First-principles data

Formula & Symmetry & measured & Method & Remark & Enthalpy of formation [eV per atom] \\
\hline
BaAg₂GeCl₆ & R3 & - & r2SCAN+rVV10+SOC & - & -1.38 \\
SrNiAlGe2 & I4mm & - & AM05 & - & -0.45 \\
Cu₂Ta₃ & I4/mmm & - & PET-OMat-S (machine-learned potential) & - & 0.05 \\
Ca3Sc2Os & P4/mmm & - & vdW-DF3-opt1 & - & -0.11 \\
Pb₂Ru & I4/mcm & - & SevenNet-l3i5 (machine-learned potential) & - & 0.16 \\
LiSrP & P-6m2 & - & RPA@r2SCAN & - & -1.06 \\
BiFr₄AsSb₄ & Fmm2 & - & r2SCAN+SOC & doubtful: it includes the strain energy of another functional's geometry & -0.46 \\
AlGa₂Ti & I4̄m2 & - & HSE & - & -0.44 \\
NbTaTi₂Ge₄As₄ & I4mm & - & HSE & - & -0.58 \\
CuRuRhTa & F4̄3m & - & PET-OMat-S (machine-learned potential) & - & -0.25 \\
AlTi₆Si & P6̄m2 & - & r²SCAN & - & -0.40 \\
AuSi₂P₃ & Imm2 & - & HSE & doubtful: it includes the strain energy of another functional's geometry & -0.17 \\
KNO2 & Imm2 & KNO2 (rhombic): formation enthalpy = -88.39 kcal/mol (298 K) & GGA-PBEsol & - & -1.01 \\
Ga₂LiKS₄ & I4̄ & - & r²SCAN & - & -1.14 \\
AlCs₂AgF₆ & Fm3̄m & - & WC & doubtful: it includes the strain energy of another functional's geometry & -2.91 \\
ZnAuZr & I4mm & - & r²SCAN & - & -0.40 \\
Ga₂O₃ & P6₃/mmc & Ga2O3 (C2/m): formation enthalpy = -1080 kJ/mol, or -2.24 eV/atom (298 K) & r²SCAN & - & -2.01 \\
CuPt₂Nb & Pmmm & - & PET-OMat-S (machine-learned potential) & - & -0.48 \\
Ni₂LaMgP₂ & P3̄m1 & - & DFT-LDA & - & -0.97 \\
anti-CdI2-type Ti₂O & - & - & LAK & - & -1.97 \\
Cd₅SSe₃Te & I4mm & - & SOGGA & - & -0.39 \\
Ge₃InGaTe₆ & R3m & - & DFT-LDA & - & -0.15 \\
InCuNiPd & I4̄m2 & - & MACE-MPA-0 (machine-learned potential) & - & -0.21 \\
IrRu & I41/amd & - & HSE & doubtful: it includes the strain energy of another functional's geometry & 0.00 \\
MgAs₂O₆ & P3̄1m & - & TPSS & - & -1.64 \\
CdPbSTe & P3m1 & - & r²SCAN & - & -0.49 \\
LaPt4Pd & F-43m & - & HSE & - & -0.83 \\
ZrTiAu & I4mm & - & PET-OMat-S (machine-learned potential) & - & -0.41 \\
NiCu₃ & P6₃/mmc & - & HSE & doubtful: it includes the strain energy of another functional's geometry & 0.08 \\
AlCdNiZr & P6̄m2 & - & BLYP & doubtful: it includes the strain energy of another functional's geometry & -0.21 \\
Ca₆Se₃S₂ & C2/m & - & GGA-PBEsol & - & -1.88 \\
MgLaNO & Pmc21 & - & SevenNet-0 (machine-learned potential) & - & -1.96 \\